{"formula": "VMoO5", "sg": "Cm", "case": "neutral O vacancy, site 2a at 0.92 0 0.62, O-rich", "xc": "r2SCAN+U", "formation enthalpy [eV]": 2.1}
{"formula": "Cu3 O6 W1", "sg": "Pa-3, #205", "case": "neutral vacancy on the copper sublattice, Cu-rich", "xc": "r2SCAN", "formation enthalpy [eV]": 2.6}
{"formula": "Al1 N1", "case": "neutral vacancy on the nitrogen sublattice, N-rich", "xc": "r2SCAN", "formation enthalpy [eV]": 6.7}
{"formula": "Ag2 Cu2 O3", "sg": "I41/amd, #141", "case": "neutral vacancy on the oxygen sublattice, site 8e at 0 0.25 0.14, O-rich", "xc": "r2SCAN", "formation enthalpy [eV]": 1.9}
{"formula": "clinoenstatite-type MgGeO3", "case": "neutral vacancy on the magnesium sublattice, site 4e at 0 0.09 0.25, Mg-rich", "xc": "r2SCAN", "formation enthalpy [eV]": 10.0}
{"formula": "anticotunnite Mg2Si", "case": "neutral vacancy on the silicon sublattice, Si-rich", "xc": "r2SCAN", "formation enthalpy [eV]": 1.2}
{"formula": "Ba1 Co1 O8 P2", "sg": "C2/m, #12", "case": "neutral vacancy on the oxygen sublattice, site 4i at 0.32 0 0.88, O-rich", "xc": "r2SCAN+U", "formation enthalpy [eV]": 0.7}
{"formula": "breathing pyrochlore CuInCr4Se8", "case": "neutral vacancy on the copper sublattice, Cu-rich", "xc": "r2SCAN", "formation enthalpy [eV]": 0.8}
{"formula": "Mn5 O13 Sr5", "sg": "P4/m, #83", "case": "neutral vacancy on the oxygen sublattice, site 1c at 0.5 0.5 0, O-rich", "xc": "r2SCAN+U", "formation enthalpy [eV]": 2.2}
{"formula": "Co7 Ni1 Si16", "sg": "Fm-3m, #225", "case": "neutral vacancy on the nickel sublattice, Ni-rich", "xc": "r2SCAN", "formation enthalpy [eV]": 2.4}
{"formula": "HgGa4As4Se", "sg": "R3m", "case": "neutral Se vacancy, Se-rich", "xc": "r2SCAN+rVV10", "formation enthalpy [eV]": 1.5}
{"formula": "Ba1 Ho2 O5 Pd1", "sg": "P4/mbm, #127", "case": "neutral vacancy on the palladium sublattice, Pd-rich", "xc": "r2SCAN", "formation enthalpy [eV]": 3.1}